DFT results

crystal & symmetry & system & theory & electron work function [eV] \\
\hline
(100)-oriented TaW surface & Cmmm & t$_{film}$ = 4.9 Å & GGA-PBE & 3.72 \\
NiFe & - & (001) film, about 9 Å thick ({10-10} on the underlying hexagonal axes) & GGA-PBEsol & 4.64 \\
AlB$_2$ & - & slab cut parallel to the (10$\bar{1}$1) plane, thickness ≈ 12 Å & GGA-PBE & 4.51 \\
FeNiB$_2$ & - & slab cut parallel to the (010) plane, roughly 9 angstroms thick, using the ordered phase's crystallographic axes & r²SCAN & 5.26 \\